formula; theory; remark; result
a single W adatom on bare θ-TaN(0001), ending in Ta; rev-vdW-DF2; -; "shortest distance to an Ta atom at the transition state of the lowest-barrier hop 2.48 Å; vertical distance above the clean surface's outermost atom at the saddle of the minimum-barrier hop 1.92 Å; QTAIM (Bader) charge at the saddle point of the lowest-barrier hop -0.53 e; magnitude of the adatom's Hirshfeld spin moment at the transition state of the lowest-barrier hop 0.00 μB"
a single Cu adatom on Ta(110) with Mg in a quarter of its top layer; r2SCAN+rVV10; the added element's arrangement is assumed; "minimum adatom–Ta distance in the ground-state adsorption geometry 2.59 Å; Δz from the clean surface's topmost atom, at the most stable binding site 1.26 Å; atoms-in-molecules (AIM) charge at the lowest-energy site -0.68 e; adatom local spin magnetic moment, magnitude, by Hirshfeld analysis at the energetically most favorable site 0.00 μB"
individual ruthenium adatom on a two-monolayer pseudomorphic tantalum film on Mo(110); r2SCAN+rVV10; the added element's arrangement is assumed; "shortest distance to an Ta atom at the transition state of the lowest-barrier hop 2.37 Å; vertical distance above the clean surface's outermost atom at the saddle of the minimum-barrier hop 1.80 Å; QTAIM (Bader) charge at the saddle point of the lowest-barrier hop -0.84 e; magnitude of the adatom's Hirshfeld spin moment at the transition state of the lowest-barrier hop 0.00 μB"
individual ruthenium adatom on a two-monolayer pseudomorphic tantalum film on W(110); r2SCAN+rVV10; the added element's arrangement is assumed; "minimum adatom–Ta distance in the ground-state adsorption geometry 2.42 Å; Δz from the clean surface's topmost atom, at the most stable binding site 1.76 Å; atoms-in-molecules (AIM) charge at the lowest-energy site -0.93 e; adatom local spin magnetic moment, magnitude, by Hirshfeld analysis at the energetically most favorable site 0.00 μB"